r2SCAN run on BaO3 (Aea2), at 2.5 GPa (remark: without LO-TO splitting) finished: highest zone-center phonon frequency = 927 cm-1
TPSS run on LiAgCdSiSe3Te (P1, No. 1) (remark: doubtful: it includes the strain energy of another functional's geometry) finished: energy of mixing from Ag2CdSiSe3Te and Li2CdSiSe3Te in the Cm structure = -2.429 meV/atom